[r2SCAN+U] BiNiO₃ in P1̄: n-type DOS effective mass = 1.1 mₑ, effective density of states in the conduction band at 300 K = 2.8e+19 per cm³, energy distance to the next-lowest conduction band with the same spin orientation = 0.23 eV, energy separation to the opposite-spin conduction band minimum = 0.08 eV, valence-band hole effective mass = 3.4 mₑ, hole density-of-states effective mass = 3.7 mₑ
[r2SCAN+rVV10] Rb₂SrPaSe₄ in P2/m: n-type DOS effective mass = 7.7 mₑ, effective density of states in the conduction band at 300 K = 5.3e+20 per cm³, energy distance to the next-lowest conduction band with the same spin orientation = 0.08 eV, hole density-of-states effective mass = 24 mₑ, valence band effective density of states Nv at 300 K = 2.9e+21 per cm³, splitting between the top valence band and the next same-spin band = 1.45 eV
[r2SCAN meta-GGA] NaCrP₂S₆ in P2₁/c: n-type DOS effective mass = 11 mₑ, effective density of states in the conduction band at 300 K = 8.8e+20 per cm³, energy distance to the next-lowest conduction band with the same spin orientation = 0.00 eV, valence-band hole effective mass = 7.3 mₑ, hole density-of-states effective mass = 9.3 mₑ, valence band effective density of states Nv at 300 K = 7.2e+20 per cm³
[r2SCAN+rVV10] Cd₅TeS₄ in R3m: n-type DOS effective mass = 0.12 mₑ, effective density of states in the conduction band at 300 K = 1e+18 per cm³, energy separation to the next conduction band = 1.00 eV, valence-band hole effective mass = 0.73 mₑ, hole density-of-states effective mass = 1.8 mₑ, valence band effective density of states Nv at 300 K = 5.8e+19 per cm³
[r2SCAN+rVV10] SrHgAl₂Br₈ in R3̄: n-type DOS effective mass = 0.63 mₑ, effective density of states in the conduction band at 300 K = 1.3e+19 per cm³, energy separation to the next conduction band = 0.70 eV, valence-band hole effective mass = 9.1 mₑ, hole density-of-states effective mass = 14 mₑ, valence band effective density of states Nv at 300 K = 1.3e+21 per cm³
[r2SCAN+U] Y₃VO₆ in Cmc2₁: n-type DOS effective mass = 20 mₑ, effective density of states in the conduction band at 300 K = 2.2e+21 per cm³, energy distance to the next-lowest conduction band with the same spin orientation = 0.00 eV, hole density-of-states effective mass = 27 mₑ, valence band effective density of states Nv at 300 K = 3.5e+21 per cm³, splitting between the top valence band and the next same-spin band = 0.00 eV
[r2SCAN+rVV10] K₂In₃GaBr₆ in C2/m: n-type DOS effective mass = 0.84 mₑ, effective density of states in the conduction band at 300 K = 1.9e+19 per cm³, energy separation to the next conduction band = 0.46 eV, valence-band hole effective mass = 0.57 mₑ, hole density-of-states effective mass = 1.6 mₑ, valence band effective density of states Nv at 300 K = 5e+19 per cm³
[r2SCAN+U+rVV10] RbTl2WCl8 in P2/m: n-type DOS effective mass = 3.8 mₑ, effective density of states in the conduction band at 300 K = 1.8e+20 per cm³, energy distance to the next-lowest conduction band with the same spin orientation = 0.17 eV, valence-band hole effective mass = 1.1 mₑ, hole density-of-states effective mass = 3.0 mₑ, valence band effective density of states Nv at 300 K = 1.3e+20 per cm³